DFT results

Q: What does r2SCAN give for Ac2BeSiO6 (Fm-3m, No. 225)?
A: The net magnetic moment is 0.00 μB per atom.